Simulation summary

monoclinic GeBO3 [No. 5]
functional: r2SCAN
calculated minimum direct energy gap: 5.40 eV

hexagonal MgInSiN3 [No. 169]
functional: r2SCAN
calculated minimum direct energy gap: 2.27 eV

trigonal In2GeSe2 [No. 156]
functional: r²SCAN+rVV10
calculated minimum direct energy gap: 0.39 eV

monoclinic Be2Al2O5 [No. 15]
functional: HSE06
calculated minimum direct energy gap: 8.27 eV

tetragonal Y4Zr4O5N4I6 [No. 115]
functional: HSE06
calculated minimum direct energy gap: 2.43 eV
bandgap calculated with spin–orbit coupling (SOC): 2.18 eV

Rb2Ba2OTe2 [I4/mmm]
functional: HSE06
calculated minimum direct energy gap: 3.37 eV
bandgap calculated with spin–orbit coupling (SOC): 3.12 eV

triclinic Lu2HgSiO6 [No. 2]
functional: r²SCAN+rVV10
calculated minimum direct energy gap: 3.53 eV

rhombohedral CaAl2P2Te [No. 160]
functional: HSE06
calculated minimum direct energy gap: 1.39 eV